KNaH2SeS (Pm)
functional: r2SCAN meta-GGA
remark: doubtful: the cell and its end members may not have kept one structure
formation energy referenced to the Pm phases of KNaH2S2 and KNaH2Se2: 3.384 meV atom⁻¹